TASK gives an As vacancy near the Al2O3/cation-terminated In0.5Ga0.5As(001) interface (cation-terminated In0.5Ga0.5As(001)/Al2O3, lower face, interface 2, 1.9 Å inside the In0.5Ga0.5As, 2 Ga + 2 In site coordination) (remark: one site in one model; one charge is only metastable; includes a wider rearrangement of the stack; the defect moves or rebonds away from this site; the same calculation in HSE06 missed its lab check) a thermodynamic charge-state transition energy (+3/+1) from the valence band top of In0.5Ga0.5As of -0.05 eV and a thermodynamic charge-state transition energy (+2/+1) from the valence band top of In0.5Ga0.5As of -0.34 eV.